First-principles data

According to DFT (r2SCAN), Nb2MnRu3 in P63/mmc has a ħω_p of 2.46 eV, a root-mean-square Fermi velocity of 1.87 ×10⁵ m/s, a bulk resistivity × electron mean free path of 16.7 ×10⁻¹⁶ Ω m², an ωp,min of 2.21 eV, a largest intraband plasma frequency of 2.89 eV and a product of resistivity and electron mean free path along the most favourable axis of 12.4 ×10⁻¹⁶ Ω m².

At the DFT (r2SCAN) level, Y3GaO in Pm-3m shows a ħω_p of 3.97 eV, a root-mean-square Fermi velocity of 4.79 ×10⁵ m/s and a bulk resistivity × electron mean free path of 15.3 ×10⁻¹⁶ Ω m².